[rev-vdW-DF2] Cu_Si in PtSi(011) (Si-terminated, top-plane site), axis convention b < a < c: vertical offset of Cu above the highest atoms of the clean substrate = -0.15 Å, off-site displacement of Cu = 0.16 Å, d_min(Cu–Si) = 2.45 Å, d_min(Cu–Pt) = 2.55 Å, Cu Bader charge = 0.19 e, largest atomic displacement in the host lattice = 0.18 Å
[rev-vdW-DF2] substitutional Cu at the Co site 0.1 Å below the Co/Si-terminated CoSi(100) surface: vertical offset of Cu above the highest atoms of the clean substrate = 0.06 Å, off-site displacement of Cu = 0.13 Å, d_min(Cu–Si) = 2.33 Å, d_min(Cu–Co) = 2.64 Å, Cu Bader charge = -0.15 e, largest atomic displacement in the host lattice = 0.11 Å
[rev-vdW-DF2] substitutional Cu at a site 1.5 Å below the W(100) surface: vertical offset of Cu above the highest atoms of the clean substrate = -1.59 Å, off-site displacement of Cu = 0.19 Å, d_min(Cu–W) = 2.58 Å, Cu Bader charge = -0.28 e, largest atomic displacement in the host lattice = 0.12 Å
[rev-vdW-DF2] Cu_Si in WSi2(112) (tetragonal phase, Si termination, depth 0.5 Å): vertical offset of Cu above the highest atoms of the clean substrate = -0.29 Å, off-site displacement of Cu = 0.24 Å, d_min(Cu–Si) = 2.34 Å, d_min(Cu–W) = 2.72 Å, Cu Bader charge = -0.20 e, largest atomic displacement in the host lattice = 0.39 Å
[rev-vdW-DF2] Cu_Si in CoSi2(111) (Si-terminated, top-plane site): vertical offset of Cu above the highest atoms of the clean substrate = 0.04 Å, off-site displacement of Cu = 0.04 Å, d_min(Cu–Co) = 2.35 Å, d_min(Cu–Si) = 2.64 Å, Cu Bader charge = 0.06 e, largest atomic displacement in the host lattice = 0.07 Å
[rev-vdW-DF2] substitutional Cu at the Ir site 2.3 Å below the Al/Ir-terminated IrAl(110) surface: vertical offset of Cu above the highest atoms of the clean substrate = -2.25 Å, off-site displacement of Cu = 0.09 Å, d_min(Cu–Al) = 2.60 Å, d_min(Cu–Ir) = 2.90 Å, Cu Bader charge = -0.44 e, largest atomic displacement in the host lattice = 0.08 Å
[rev-vdW-DF2] one Cu atom filling a single Mo vacancy 0.6 Å beneath the Si-terminated (110) facet of Mo3Si: vertical offset of Cu above the highest atoms of the clean substrate = -0.53 Å, off-site displacement of Cu = 0.23 Å, d_min(Cu–Si) = 2.53 Å, d_min(Cu–Mo) = 2.69 Å, Cu Bader charge = -0.01 e, largest atomic displacement in the host lattice = 0.05 Å
[rev-vdW-DF2] one Cu atom filling a single Ta vacancy 4.0 Å beneath the Al-terminated (110) facet of Al3Ta: vertical offset of Cu above the highest atoms of the clean substrate = -3.39 Å, off-site displacement of Cu = 0.58 Å, d_min(Cu–Al) = 2.61 Å, Cu Bader charge = -0.90 e, largest atomic displacement in the host lattice = 0.27 Å